Calculated properties

HSE06 hybrid DFT gives the (112̄0) InB₃N₄ surface in P3m1 (5.5 Å film) (remark: doubtful: the cells may differ in a second way, such as a distortion that only some of them made, so their differences needn't come from the stated change) an ionization potential of 5.6 eV. DFT (PBEsol) gives a neutral Ga vacancy (V_Ga) (9-fold site) in Rh₂Ga₅ in P1̄ (28-atom cell) a density of states within about 0.4 eV of the Fermi level of 0.283 states/eV per atom. r2SCAN meta-GGA predicts that the (112̄0) Ti₂SnN surface in R3m (4.6 Å film) has a surface energy of 1.6 J/m². HSE06 hybrid DFT predicts that an In atom occupying a Sn lattice site (In_Sn) in ScPt₉Sn₂ in P4/mmm (1 in 4) has a density of states within about 0.4 eV of the Fermi level of 0.425 states/eV per atom. r²SCAN+SOC predicts that a neutral Ge vacancy (site 3 of 10) in Ge5Si2 in R3m (42-atom cell, Si-rich) (remark: doubtful: it includes the strain energy of another functional's geometry) has a formation energy of 2.8 eV. HSE06 hybrid DFT predicts that neutral Mg on the Ru site (Mg_Ru) in Ca₂MgRuO₆ in C2/m (40-atom cell, from the pure elements) (remark: doubtful: it includes the strain energy of another functional's geometry) has a formation energy of 3.8 eV. r2SCAN meta-GGA predicts that LaInZnSe₃ in P2₁/m has an elastic Debye temperature of 181.6 K. r2SCAN meta-GGA gives the (100) Zn₂GaNO₂ surface in Cmc2₁ (9.6 Å film) an ionization potential of 5.7 eV. DFT (PBEsol) gives a Ti atom occupying a Nb lattice site (Ti_Nb) in Ta₂NbSb in P4₂/mmc (1 in 8) a substitution energy of -0.1 eV. DFT (PBEsol) predicts that a (100)-oriented film of CaCo₂Si₂ (about 10 Å thick, with Pd for the outermost Co) has a density of states within about 0.2 eV of the Fermi level of 0.620 states/eV per atom. HISS predicts that the (112̄0) Co₄ZnGa₃ surface in R3̄m (4.0 Å film) (remark: doubtful: the cells may be in different spin or electronic states, so their differences needn't come from the stated change) has a density of states within about 0.2 eV of the Fermi level of 0.264 states/eV per atom. GAM gives Na₃LiB₄C₄ in P6̄m2 a bulk modulus of 137 GPa. r2SCAN meta-GGA predicts that the (100) YScTe surface in P4/nmm (10.5 Å film) has a work function of 3.3 eV. DFT (PBEsol) gives AuAg₄ in I4/m a calculated band gap of 0.0 eV. PET-OMAD-S (machine-learned potential) predicts that CaCu₂Al in P6₃/mmc has a lowest optical phonon at the zone centre (negative if imaginary) of 52.97 cm⁻¹. HSE06+D3(BJ) predicts that Bi₄Te₄SO in P2/m has a formation energy of -0.3 eV per atom. DFT (PBEsol) predicts that a Br atom occupying a F lattice site (Br_F) (2-fold site) in SrYF₅ in C2/c (1 in 20) has a calculated widest gap near the Fermi level of 5.957 eV and a calculated gap between filled and empty levels of 5.957 eV. HSE06 hybrid DFT predicts that the (110) surface of NbPtSi in Pnma (4.9 Å film) (remark: doubtful: it includes the strain energy of another functional's geometry) has a surface energy of 2.3 J/m². r2SCAN meta-GGA gives a Pt atom occupying a Ni lattice site (Pt_Ni) (site 3 of 4) in PdNi₇ in P4/mmm (3.57% Pt) a density of states within about 0.4 eV of the Fermi level of 1.167 states/eV per atom, a spin polarisation near the Fermi level of -74.35 %, a net spin moment of the cell of 21.41 μB and a largest spin moment on one atom of 0.815 μB. WC predicts that the (101̄0) VCu₂ surface in P6/mmm (14.3 Å film) has a density of states within about 0.2 eV of the Fermi level of 0.816 states/eV per atom. DFT (PBEsol) gives a Co atom occupying a Ni lattice site (Co_Ni) (next to 12 Ni) in Ni₇Zn in Fm3̄m (1 in 28) a density of states within about 0.4 eV of the Fermi level of 1.264 states/eV per atom, a spin polarisation near the Fermi level of -44.93 %, a net spin moment of the cell of 14.23 μB and a largest spin moment on one atom of 1.684 μB. HSE06 hybrid DFT gives Ga substituting for Fe in LiFeMoO4Cl in P21/m (1 in 4) a calculated gap between filled and empty levels of 0.215 eV, a net spin moment of the cell of 11 μB and a largest spin moment on one atom of 3.520 μB. r²SCAN+D3(BJ) gives NbGeTe₄ in Cmc2₁ a lattice constant a of 3.834 Å, a lattice constant b of 16.09 Å, a lattice constant c of 10.87 Å, a density of 6.696 g/cm³, a mean distance to the nearest neighbour of 2.753 Å and a mean spacing of the layers of 8.043 Å. DFT (PBEsol) gives a neutral Nb-on-Ru antisite (site 2 of 2) in Nb5Ru3 in P4/mmm (32-atom cell, Ru-rich) a formation energy of -0.4 eV.